First-principles data

rev-vdW-DF2 predicts that Ta(NH)Cl adsorbed on N-terminated ε-TaN(10-11) has a shortest bond from adsorbate Ta to surface N of 2.06 Å, a shortest bond from adsorbate Ta to surface Ta of 2.78 Å, a shortest bond from adsorbate N to surface Ta of 2.15 Å, a Ta-Cl bond length within the adsorbate of 2.32 Å, a Ta-N bond length within the adsorbate of 2.02 Å and a N-H bond length within the adsorbate of 1.03 Å.